{"formula": "O_i in a-InGaZnO4", "case": "at a site where it rests at charge 0 as a peroxide ion, with O bonded to Ga at 2.00 Å, Zn at 2.28 Å, and O bonded to Ga at 1.93 Å, Zn at 2.14 Å, In at 2.43 Å", "xc": "r2SCAN meta-GGA", "remark": "a learned potential made the glass; not checked against measurements, and a related check on crystals missed; a single hole may be bound too weakly; one site in one model; includes a lasting rearrangement of the glass; a lower form of another sort isn't counted", "transition level below conduction band (-1/-2) [eV]": 1.24, "transition level above valence band (-1/-2) [eV]": 0.01}